PW91 run on RuPtPdNi (Pmmm), +4.5% shear strain between [001] and [010] finished: near-Fermi-level density of states (DOS, window half-width ≈ 0.2 eV) = 1.645 states/eV per atom, strain energy per atom = 10.68 meV atom⁻¹, σ_shear = 5.440 GPa
WC run on ScAg2Cd (Fm-3m) finished: near-Fermi-level density of states (DOS, window half-width ≈ 0.2 eV) = 0.631 states/eV per atom, average v_F = 5.173 10⁵ m/s
PBEsol run on hexagonal Hg2 La1 (P6/mmm, No. 191), ε_biax = -3% in the (0001) plane finished: near-Fermi-level density of states (DOS, window half-width ≈ 0.2 eV) = 0.797 states/eV per atom, average v_F = 4.819 10⁵ m/s, avg. in-plane stress (+ = tension) = -4.208 GPa
PBE run on cubic Fe3 Mn1 (Pm3̄m, No. 221) (remark: doubtful) finished: near-Fermi-level density of states (DOS, window half-width ≈ 0.2 eV) = 1.665 states/eV per atom, average v_F = 2.678 10⁵ m/s, G_Hill = 163.1 GPa, polycrystalline Young's modulus (Hill) = 410.5 GPa, C11 = 415.5 GPa, C12 = 217.5 GPa